DFT results

[rev-vdW-DF2//r2SCAN+rVV10] amorphous InGaZnO4 film surface with an areal OH density of 6.9/nm², reaction Ru(dmbd)(CO)3 → Ru(dmbd)(CO)2* + CO (Ru(dmbd)(CO)3 = tricarbonyl(2,3-dimethylbutadiene)ruthenium), supercell area of 1.16 nm² (remark: r2SCAN+rVV10 missed its lab check on barriers; one patch of a glass that a learned potential made; the slab has a lower form): transition-state energy relative to the adsorbed state = 1.44 eV, ETS relative to the separated reactants = 0.71 eV
[transition-state theory on optB88-vdW//r2SCAN+rVV10 (no better than guessing on published processes)] bare Ru(0001) as against amorphous Ta2O5 with 4.7 × 10¹⁴ OH/cm², initial uptake of (2,4-dimethylpentadienyl)(ethylcyclopentadienyl)ruthenium with no inhibitor, p_precursor = 10 Pa (remark: r2SCAN+rVV10 missed its lab check on sticking probabilities; first steps on ideal surfaces, not a film's selectivity; one patch of a glass that a learned potential made; the slab has a lower form; this approach missed its lab check on selectivity; uptake on Ru(0001) may be too high; uptake on Ta2O5 may be too low): lg of the substrate-to-substrate uptake rate ratio, Ru(0001) divided by Ta2O5, T = 250 °C = 5.9, lg of the substrate-to-substrate uptake rate ratio, Ru(0001) divided by Ta2O5, T = 350 °C = 4.7
[rev-vdW-DF2//r2SCAN+rVV10] bare cubic TaN(100), distorted, reaction pyridine → C5H4N* + H* (by C-H scission, with the H going to the surface's N), 1.54 nm² cell (remark: r2SCAN+rVV10 missed its lab check on barriers; a structure isn't fully relaxed; its electronic state is in doubt; the ideal slab's distortion is peculiar to this cell): transition-state energy relative to the adsorbed state = 1.76 eV, ETS relative to the separated reactants = -0.46 eV
[optB88-vdW//r2SCAN+rVV10] amorphous HfO2 film surface with an areal OH density of 6.7/nm², trimethylgallium adsorbed on a full inhibitor layer of aniline (bound by aniline + OH* → C6H6N* + H2O; 4.2 per nm²), supercell area of 1.19 nm² (remark: not checked against measurements; one patch of a glass that a learned potential made): molecular adsorption energy (negative if bound) = -0.64 eV
[transition-state theory on optB88-vdW//r2SCAN+rVV10] clean (0001) facet of Ru, reaction Ru(tmm)(CO)3 → C7H5O3Ru* + H* (by C-H scission; Ru(tmm)(CO)3 = tricarbonyl(trimethylenemethane)ruthenium) at a full inhibitor layer of (tert-butyl)(dimethylamino)dimethylsilane (bound by SiMe2(tBu)(NMe2) → SiC8H20N* + ½ H2; 1.9 per nm²), 1.57 nm² surface unit cell, gas-phase pressure of 10 Pa (remark: not checked against measurements; an unconfirmed saddle; assumes that the H is carried off; the inhibitors move aside, over an unknown barrier; with estimated vibrations): log10 of the net rate per site in s⁻¹ at 150 °C, ignoring competing reactions = -12.5, log10 of the net rate per site in s⁻¹ at 250 °C, ignoring competing reactions = -10.4, log10 of the net rate per site in s⁻¹ at 350 °C, ignoring competing reactions = -8.9
[transition-state theory on optB88-vdW//r2SCAN+rVV10] clean (110) facet of Mo, (cyclopentadienyl)indium adsorbed on a full inhibitor layer of (dimethylamino)trimethylsilane (bound by SiMe3(NMe2) → SiC5H14N* + ½ H2; 2.0 per nm²), supercell area of 1.54 nm² (remark: not checked against measurements; it binds more strongly between the inhibitors; rates may be too high at low temperature; with estimated vibrations): lg(k_des/s⁻¹), molecular desorption, T = 150 °C = 11.3, lg(k_des/s⁻¹), molecular desorption, T = 250 °C = 12.3, lg(k_des/s⁻¹), molecular desorption, T = 350 °C = 12.9
[transition-state theory on rev-vdW-DF2//r2SCAN+rVV10] clean (110) facet of W, reaction [C4H9S]* + MoO2(acac)2 → acac* + [C4H9S]MoO2(acac) (MoO2(acac)2 = bis(acetylacetonato)dioxomolybdenum) at a full inhibitor layer of butanethiol (bound by BuSH → C4H9S* + ½ H2; 6.1 per nm²), 1.48 nm² surface unit cell, gas-phase pressure of 10 Pa (remark: not checked against measurements; from a constrained structure, not a true saddle; its electronic state is in doubt; the final products' energy is unknown; with estimated vibrations): log10 of the net rate per site in s⁻¹ at 150 °C, ignoring competing reactions = -98.9, log10 of the net rate per site in s⁻¹ at 250 °C, ignoring competing reactions = -81.2, log10 of the net rate per site in s⁻¹ at 350 °C, ignoring competing reactions = -69.1
[rev-vdW-DF2//r2SCAN+rVV10] clean TiN (100) facet, MoO2Cl2 adsorbed on a full inhibitor layer of isopropanol (bound by iPrOH → C3H7O* + ½ H2; 5.0 per nm²), supercell area of 1.78 nm² (remark: not checked against measurements; its electronic state is in doubt; the adsorbed precursor is ionized, so this holds only at about one per cell): molecular adsorption energy (negative if bound) = -0.78 eV
[r2SCAN+rVV10] hydroxylated monoclinic ZrO2(-111), with 4.5 bridging OH per nm², reaction O-H* + MoO2(acac)2 → O-MoO2(acac)* + Hacac (MoO2(acac)2 = bis(acetylacetonato)dioxomolybdenum), 1.33 nm² cell (remark: this method missed its lab check on barriers; includes a rearrangement of the surface): transition-state energy relative to the adsorbed state = 1.00 eV
[transition-state theory on HSE06-D3(BJ)//r2SCAN+rVV10] AlN(0001), with NH2 on three in four of the top Al atoms and NH3 on the rest, carrying the product of Mo(C6H6)2 → Mo(C6H6)* + C6H6, reaction Mo(C6H6)* + H2 → Mo(H2)* + C6H6 (with the co-reactant's H-H bond parted), 1.00 nm² surface unit cell, gas-phase pressure of 10 Pa (remark: not checked against measurements; a lower path may exist; from a constrained structure, not a true saddle; its electronic state is in doubt; the polar slab has an unscreened field; the precursor's own reaction is doubtful; with estimated vibrations): activation energy of the reaction from the adsorbed state, from the local Arrhenius slope at 250 °C = 0.99 eV, lg(k/s⁻¹) for the reaction starting from the adsorbed state, 250 °C = 0.4, log10 of the reaction probability per surface collision at 250 °C = -11.3
[transition-state theory on optB88-vdW//r2SCAN+rVV10] model of the native oxide film on cobalt, wurtzite CoO(0001) with bridging OH at a surface density of 5.7 nm⁻², MoO2Cl2 adsorbed on a full inhibitor layer of 3-hexyne (bound by hexyne + H* → C6H11*; 2.8 per nm²), 1.40 nm² surface unit cell, gas-phase pressure of 10 Pa (remark: not checked against measurements; this method nearly closes the oxide's gap; with estimated vibrations): lg θeq for molecular adsorption at 400 °C, with no reactions considered = -8.5
[transition-state theory on r2SCAN+rVV10 (no better than guessing on published processes)] bare Ge(100)-p(2x2) slab with buckled dimers compared with an amorphous SiO2 slab terminated by 4.1 OH per nm², initial uptake of Si2H6 with no inhibitor, p_precursor = 10 Pa (remark: this method missed its lab check on sticking probabilities; first steps on ideal surfaces, not a film's selectivity; one patch of a glass that a learned potential made; the limits are for a further step that takes 1 s or no time; the slab has a lower form; this approach missed its lab check on selectivity; uptake on bare Ge is rough): lower bound on log10 of the ratio of the uptake rate on bare Ge to that on SiO2 at 400 °C = 6.9, lower bound on log10 of the ratio of the uptake rate on bare Ge to that on SiO2 at 500 °C = 5.0, lower bound on log10 of the ratio of the uptake rate on bare Ge to that on SiO2 at 600 °C = 4.1, upper bound on log10 of the ratio of the uptake rate on bare Ge to that on SiO2 at 400 °C = 8.7, upper bound on log10 of the ratio of the uptake rate on bare Ge to that on SiO2 at 500 °C = 7.7, upper bound on log10 of the ratio of the uptake rate on bare Ge to that on SiO2 at 600 °C = 6.9
[transition-state theory on r2SCAN+rVV10] disordered RuO2 layer on Ru(0001), with 3.8 OH per nm² (a model of ruthenium's native oxide), reaction Ru(tmm)(CO)3 → Ru(tmm)(CO)2* + CO (Ru(tmm)(CO)3 = tricarbonyl(trimethylenemethane)ruthenium) at a full inhibitor layer of pyridine (bound by pyridine → pyridine*; 1.9 per nm²), 1.57 nm² surface unit cell, gas-phase pressure of 10 Pa (remark: not checked against measurements; from a constrained structure, not a true saddle; one patch of a glass that a learned potential made; the reference layer relaxed to a lower form; the true top may be higher; with estimated vibrations): activation energy of the reaction from the adsorbed state, from the local Arrhenius slope at 250 °C = 1.46 eV, log10(A / s⁻¹) for the reaction from the adsorbed state at 250 °C = 12.8, lg(k/s⁻¹) for the reaction starting from the adsorbed state, 250 °C = -1.3, log10 of the reaction probability per surface collision at 250 °C = -9.5
[optB88-vdW//r2SCAN+rVV10] clean (111) facet of Cu, reaction Ru(tmm)(CO)3 → Ru(tmm)(CO)2* + CO* (Ru(tmm)(CO)3 = tricarbonyl(trimethylenemethane)ruthenium) at a full inhibitor layer of 1-hexene (bound by BuCHCH2 → C6H11* + ½ H2; 2.7 per nm²), less one molecule per cell,, supercell area of 1.48 nm² (remark: not checked against measurements; the inhibitors move aside, over an unknown barrier): E(adsorbed products) − E(separated reactants) = -1.23 eV
[transition-state theory on ωB97M-V//r2SCAN+rVV10] amorphous Al2O3 film surface with an areal OH density of 7.2/nm², reaction [C8H18O3P]* + Mo(CO)6 → [C8H18O3P]Mo(CO)5* + CO at a full inhibitor layer of octylphosphonic acid (bound by OctPO3H2 → OctPO3H2*; 4.5 per nm²), less one molecule per cell,, 1.11 nm² surface unit cell, gas-phase pressure of 10 Pa (remark: not checked against measurements; one patch of a glass that a learned potential made; the reference layer relaxed to a lower form; the slab has a lower form; with estimated vibrations): log10 of the net rate per site in s⁻¹ at 150 °C, ignoring competing reactions = -12.5, log10 of the net rate per site in s⁻¹ at 250 °C, ignoring competing reactions = -10.2, log10 of the net rate per site in s⁻¹ at 350 °C, ignoring competing reactions = -8.5
[transition-state theory on optB88-vdW//r2SCAN+rVV10] bare TiSi2(001) in the C54 phase, reaction C2H5O* + H2 → EtOH + H* at a full inhibitor layer of ethanol (bound by EtOH → C2H5O* + H*; 5.1 per nm²), 1.57 nm² surface unit cell, gas-phase pressure of 10 Pa (remark: r2SCAN+rVV10 missed its lab check on layers' densities and losses; other bonds change too; the reference surface relaxed to a lower form; the slab has a lower form; the surface rearranged as it relaxed): log kb (base 10, backward reaction, s⁻¹) at 250 °C = 10.5, Arrhenius activation energy for desorption of the gaseous product at 250 °C = 1.04 eV, 250 °C desorption rate constant of the gaseous product, as log10(k/s⁻¹) = 7.1
[transition-state theory on HSE06-D3(BJ)//r2SCAN+rVV10] β-Si3N4(0001) with 6.0 OH and 6.0 NH per nm², carrying the product of O-H* + Mo(C6H6)2 → O-Mo(C6H6)(C6H6·H)*, reaction Mo(C6H6)(C6H6·H)* + H2 → MoH(C6H6)(C6H6·H)* + H* (with that H on an atom that held the fragment), 1.50 nm² surface unit cell, gas-phase pressure of 10 Pa (remark: not checked against measurements; a higher saddle may lie on the way; a lower path may exist; the slab has a lower form; with estimated vibrations): lg(k/s⁻¹) for the reaction starting from the adsorbed state, 250 °C = 1.5
[rev-vdW-DF2//r2SCAN+rVV10] clean NiAl (110) facet, reaction Ru(EtCp)2 → C14H17Ru* + H* (by C-H scission; Ru(EtCp)2 = bis(ethylcyclopentadienyl)ruthenium), supercell area of 0.92 nm² (remark: r2SCAN+rVV10 missed its lab check on barriers; crowded by its periodic images): transition-state energy relative to the adsorbed state = 0.88 eV, ETS relative to the separated reactants = 0.02 eV
[transition-state theory on r2SCAN+rVV10] clean (111) facet of Rh, reaction Hf(NMe2)4 → C8H23HfN4* + H* (by C-H scission; Hf(NMe2)4 = tetrakis(dimethylamido)hafnium) at a full inhibitor layer of (dimethylamino)trimethylsilane (bound by SiMe3(NMe2) → SiC5H14N* + ½ H2; 2.0 per nm²), less one molecule per cell,, 0.99 nm² surface unit cell, gas-phase pressure of 10 Pa (remark: not checked against measurements; assumes that the H is carried off; r2SCAN+rVV10's magnetism here may be an artefact; with estimated vibrations): log10 of the net rate per site in s⁻¹ at 150 °C, ignoring competing reactions = 3.7, log10 of the net rate per site in s⁻¹ at 250 °C, ignoring competing reactions = 1.9, log10 of the net rate per site in s⁻¹ at 350 °C, ignoring competing reactions = 0.5
[optB88-vdW//r2SCAN+rVV10] amorphous WO3 with 4.1 OH/nm² (model of the native oxide on W), reaction O-[C6H11]* + HfCl4 → O-HfCl3* + [C6H11]Cl at a full inhibitor layer of 3-hexyne (bound by hexyne + H* → C6H11*; 2.7 per nm²), supercell area of 1.46 nm² (remark: not checked against measurements; from a constrained structure, not a true saddle; one patch of a glass that a learned potential made): ETS relative to the separated reactants = 1.14 eV, transition-state energy relative to the adsorbed state = 1.78 eV
[transition-state theory on optB88-vdW//r2SCAN+rVV10] bare TiC(100), reaction [C4H9S]* + Ru(tmm)(CO)3 → [C4H9S]Ru(tmm)(CO)2* + CO (Ru(tmm)(CO)3 = tricarbonyl(trimethylenemethane)ruthenium) at a full inhibitor layer of butanethiol (bound by BuSH → C4H9S* + H*; 2.5 per nm²), 1.21 nm² cell, gas at 10 Pa (remark: not checked against measurements; a spectator ligand has slipped on or left its metal; from a constrained structure, not a true saddle; with estimated vibrations): log10 of the net rate per site in s⁻¹ at 150 °C, ignoring competing reactions = -15.0, log10 of the net rate per site in s⁻¹ at 250 °C, ignoring competing reactions = -12.7, log10 of the net rate per site in s⁻¹ at 350 °C, ignoring competing reactions = -11.1
[transition-state theory on HSE06-D3(BJ)//r2SCAN+rVV10] amorphous SiO2 film surface with an areal OH density of 4.1/nm², reaction O-H* + NiCp2 → O-Ni(C5H5)* + CpH (NiCp2 = bis(cyclopentadienyl)nickel), 1.45 nm² surface unit cell, gas-phase pressure of 10 Pa (remark: not checked against measurements; one patch of a glass that a learned potential made; the reference surface relaxed to a lower form; the slab has a lower form): Arrhenius activation energy for desorption of the gaseous product at 250 °C = 0.60 eV, 250 °C desorption rate constant of the gaseous product, as log10(k/s⁻¹) = 10.8
[transition-state theory on optB88-vdW//r2SCAN+rVV10] clean (0001) facet of Co, reaction MoCl5 → MoCl4* + Cl* at a full inhibitor layer of butanal (bound by butanal → C4H7O* + ½ H2; 6.1 per nm²), 1.47 nm² surface unit cell, gas-phase pressure of 10 Pa (remark: not checked against measurements; a product has no bond to the surface, and might desorb; an unconfirmed saddle; the adsorbed precursor is ionized, so this holds only at about one per cell; the inhibitors move aside, over an unknown barrier; the product can fall back, so it assumes a further step that takes 1 s; with estimated vibrations): log10 of the net rate per site in s⁻¹ at 250 °C, ignoring competing reactions = -14.0, log10 of the net rate per site in s⁻¹ at 400 °C, ignoring competing reactions = -11.1, log10 of the net rate per site in s⁻¹ at 550 °C, ignoring competing reactions = -9.4
[optB88-vdW//r2SCAN+rVV10] amorphous MoO3 with 4.1 OH per nm² (a model of molybdenum's native oxide), carrying the product of MoOCl4 → MoOCl3* + Cl*, reaction MoOCl3* + H2 → MoHOCl2* + HCl, supercell area of 1.46 nm² (remark: not checked against measurements; one patch of a glass that a learned potential made; the precursor's own reaction is doubtful): E(adsorbed products) − E(separated reactants) = 1.08 eV, net reaction energy with reactants and products at infinite separation = 0.98 eV